Computed values

## cubic TaN(100)/TaC(100) stack
r2SCAN+rVV10 results
work of separation W_sep: 3.74 J/m^2
shortest film–substrate distance: 2.22 Å
Φ(TaN) − Φ(TaC): -0.494 eV

## R-3m Ge4As2Te7(0001) on R-3c Ga2O3(0001)
r2SCAN+rVV10 results
work of separation W_sep: 0.510 J/m^2
shortest film–substrate distance: 2.85 Å
interface dipole Δ: -1.10 eV

## Ge(100)/YN(100) stack
r2SCAN+rVV10 results
work of separation W_sep: 1.06 J/m^2
shortest film–substrate distance: 1.99 Å
interface dipole Δ: 1.86 eV

## Cs2HgO2(001)/MgO(100) stack
r2SCAN+rVV10 results
work of separation W_sep: 0.249 J/m^2
shortest film–substrate distance: 3.19 Å
interface dipole Δ: -0.762 eV